Crystal; Symmetry; System; Theory; Remark; Result
Zn13Fe2S6Se9; P1; close pair; DFT (r2SCAN); doubtful: the cell isn't fully relaxed; "total spin moment per cell 8 μ_B; maximum local spin moment 3.426 μ_B; E(pair) − E(isolated defects) 0.023 eV"
CeCuOTe; P4/nmm; (100) surface, 4.0 Å film; DFT-PBEsol; -; "⟨d_NN⟩ 2.337 Å; film thickness measured between the outermost atomic centers 3.285 Å; shortest nearest-neighbor distance 2.221 Å"
SrSbO2Cl; Cmcm, #63; (100)-oriented surface, 11.3-Å-thick slab; hybrid DFT (HSE06); -; electron affinity (EA) 3.8 eV
Fe2Al3Si; Fd-3m; Ge substituting for Si, 1 in 4; r2SCAN-L; -; density of states N(E) averaged over approximately E_F ± 0.4 eV 0.581 states/eV per atom
BaAu2Si; I41/amd, #141; (110)-oriented surface, 9.4-Å-thick slab; DFT (r2SCAN); -; "⟨d_NN⟩ 2.644 Å; film thickness measured between the outermost atomic centers 7.448 Å; shortest nearest-neighbor distance 2.380 Å"
NiTi; Pnma; -; DFT-PBEsol; -; density of states N(E) averaged over approximately E_F ± 0.2 eV 0.947 states/eV per atom
TiWSi; Pnma, #62; (100)-oriented surface, 10.0-Å-thick slab; DFT (r2SCAN); -; specific surface energy 3.3 J/m^2
MgAuIn; -; (110) film, thickness: approx. 9 Å; hybrid DFT (HSE06); -; work function 4.1 eV